Simulation summary

r2SCAN on HSE06 geometries predicts that a substitutional iron impurity at the silicon site (Fe_Si) in 4H-SiC (4H polytype, charge 0, spin 2, on the hexagonal site of Si, about Cs symmetry, nucleus: C with 3 Si at 1.85 to 1.86 Å and 1 Fe at 1.98 Å, 1.98 Å from the atom with the most spin) (remark: in a test radical the isotropic part was over 25% off the all-electron value) has an isotropic ¹³C hyperfine coupling constant of 9.03 MHz and a b(¹³C) (where A∥ = a + 2b) of 4.34 MHz.